First-principles data

Compound; Space group; Case; Method; Remark; Calculated E_gap [eV]; measured
PbZn3STe3; R3m, rhombohedral; cell parameters taken from HgZn3STe3; HISS; -; 1.30; -
Rb3YBr6; R-3; on the lattice of Rb3ScBr6; HSE06; -; 5.66; -
ordered AuTe0.5S1.5; Cc, monoclinic; -; HSE06; -; 1.48; -
Pb5S2Se3; R3m; -; PBEsol0+SOC; -; 1.83; -
Mg2AlGa3O8; R-3m, rhombohedral; strained +3% in shear between [11-20] and [1-100]; r2SCAN+D4; -; 4.32; -
LiCeS2; R-3m, rhombohedral; -; HSE06; doubtful; 2.72; -
Ba3STe2; I4/mmm, tetragonal; -; MN15; -; 3.28; -
wurtzite BeO; -; at 2 GPa; HSE06; -; 9.62; BeO (P63mc) at ambient pressure: band gap = 10.6 eV
MgCdHgZnS4; Pm, monoclinic; -; DSH+SOC; -; 2.87; -
AlNiCu4; P4/mmm, tetragonal; -; HSEsol+SOC; -; 0.00; -
CsRbNa2Ti2O6; Amm2, orthorhombic; uniaxial strain ∥ [100]: +3.6%, transverse dimensions constant; PBE0-1/3; -; 6.82; -
ScTi2InC; P4/mmm, tetragonal; -; LDA; -; 0.00; -
CdGePSb; I2_12_12_1, orthorhombic; -; LC-ωPBE; -; 4.70; -
ScNb2Si2; P4/mbm, tetragonal; -; HSE12s; -; 0.00; -
PNO; I2_12_12_1, orthorhombic; uniaxial strain ∥ [100]: +1.6%, transverse dimensions constant; PBEsol+D3(BJ); -; 4.94; -
LaIrBiO6; P312, trigonal; -; PBEsol+U; -; 0.00; -